Calculated properties

Formula & Space group & Case & Theory & Result \\
\hline
Hf3ZrS5Se3 & Cm & vanadium dopant on a hafnium site (next to 4 S and 2 Se), 1 in every 6 substituted & r2SCAN+D3(BJ) & total spin moment per cell 1 μB; largest single-site spin moment (m_max) 1.268 μB \\
(001) WMo2 surface & Fmmm & 6.7 Å slab & GGA-PBEsol & avg. NN distance rNN 2.655 angstrom; separation of the film's two opposite outermost atomic planes 4.286 angstrom; shortest interatomic distance d_min 2.655 angstrom \\
Mg4CdSe5 & R3m & (11-20) surface, 4.3 Å film & LAK & conduction band minimum below the vacuum level 3.31 eV \\
MnTe2 & - & thin film exposing the (001) face, thickness ≈ 8 Å, Ti substituted for the outermost Mn & r²SCAN & largest single-site spin moment (m_max) 3.542 μB \\